Calculated properties

When a Zn3S2Se(11-20) slab (R3m, No. 160) (5.8 Å slab) is calculated with PBEsol, the surface energy γ is 0.46 J/m2.

When Al3GaSb4 (Amm2, No. 38) is calculated with revPBE (remark: doubtful: it includes the strain energy of another functional's geometry), the formation energy from the elements is -0.18 eV/atom.

When a slab model of the (100) surface of Ga2InP2As (~8 Å thick, indexed on the ordered crystal's axes, outermost As replaced by Sb) is calculated with HSE06@PBE, the ionization potential is 5.35 eV.

We ran r2SCAN+rVV10 on the (10-10) surface of SiC (P63/mmc) (9.9 Å film) and found that its density of states within about 0.2 eV of the Fermi energy is 0.363 states/eV per atom.

We ran LAK on Ga replacing Pd (Ga_Pd) in AuPd (P4/nmm, No. 129) (site fraction 1/16) (remark: doubtful) and found that its density of states within about 0.4 eV of the Fermi energy is 0.539 states/eV per atom.

When the (11-20) surface of NaYS2 (R-3m) (9.8 Å film) is calculated with PBE (remark: doubtful: it includes the strain energy of another functional's geometry), the surface energy γ is 0.84 J/m2.

We ran MACE-MPA-0+D3(BJ) (machine-learned potential) on Ti2Ni2SiGe (P-4m2) and found that its alloy formation enthalpy from the F-43m parent compounds TiNiSi and TiNiGe is -1.554 meV per atom.

We ran AM05 on VTi2HfO8 (P-1, No. 2) and found that its magnetization M is 0.08 Bohr magnetons per atom.

We ran LDA on HfTi2CN2 (Imm2, No. 44) and found that its density of states within about 0.2 eV of the Fermi energy is 0.376 states/eV per atom.

When a hcp cobalt(0001) slab (P6_3/mmc, No. 194) (6.0 Å slab) is calculated with PBEsol (remark: doubtful: it includes the strain energy of another functional's geometry), the surface energy γ is 2.57 J/m2. In the lab, Co (β (HCP), P63/mmc) shows a mean surface energy of 2.1 J/m².

When Ca3La3Cd2 (R-3m) is calculated with PBEsol, the density of states within about 0.4 eV of the Fermi energy is 1.332 states/eV per atom, the isotropic shear modulus μ (Hill approximation) is 10.46 GPa, the E_Hill is 28.11 GPa, the elastic constant C11 is 49.65 GPa, the elastic constant C12 is 24.57 GPa and the elastic constant C13 is 17.97 GPa.

When Cl replacing O (Cl_O) (next to 3 Sn) in SnZrO4 (P-3m1, No. 164) (site fraction 1/16) is calculated with PBE+D3(BJ) (remark: doubtful), the lattice constant c is 9.703 angstrom and the change in average atomic volume is 9.336 %.

When ZnCd5S5Se (P3m1, No. 156) is calculated with r²SCAN, the cell length a is 4.123 angstrom and the lattice constant c is 20.34 angstrom.

When a RuMo(11-20) slab (P-6m2, No. 187) (8.2 Å slab) is calculated with optB88-vdW (remark: doubtful: it includes the strain energy of another functional's geometry), the surface energy γ is 2.74 J/m2.

When an atomically thin sheet of skippenite (Bi2Se2Te) (3-layer slab) is calculated with PBEsol, the CBM depth below vacuum is 4.68 eV.

We ran PBEsol on a (010) film of FeB4 (about 8 Å thick, with C for the outermost B) (remark: doubtful) and found that its density of states within about 0.2 eV of the Fermi energy is 0.358 states/eV per atom.